First-principles data

| Crystal | Symmetry | System | Method | Remark | Result |
|---|---|---|---|---|---|
| SiC (carborundum) | F-43m | In on Si's site at the antiphase boundary on (110), after a lateral shift from the ideal structure, charge state -1 | HSE06 on r2SCAN geometries | not checked against measurements; the reference site may not be converged | E_seg at the site nearest the fault plane, negative for binding 0.328 eV; ΔE_seg (most favorable site near the fault, negative = segregation favored) -0.241 eV |
| Ru (elemental ruthenium) | P63/mmc | Ca on Ru's site at the coherent twin boundary on (10-11) | r2SCAN | not checked against measurements | segregation energy E_seg at the fault-plane site with the smaller atomic volume, negative if segregation is favourable 0.193 eV; ΔE_seg (most favorable site near the fault, negative = segregation favored) -0.612 eV |